Calculated properties

At the DFT-LDA level, Ti4TaNbMoAl9 in Pmmm shows an energy of formation of -0.35 eV per atom.
At the DFT (PBE) level, Mn6AlGaC2 in Fm-3m shows an energy of formation of -0.17 eV per atom.